First-principles data

Formula & Symmetry & Functional & Remark & Mixing enthalpy with respect to P21/m CsHgBrI$_2$ and P21/m CsHgBrCl$_2$ [meV/atom] \\
\hline
monoclinic CsHgBrICl & P2$_1$/m & r2SCAN & doubtful: the cell and its end members may not have kept one structure & 2.506 \\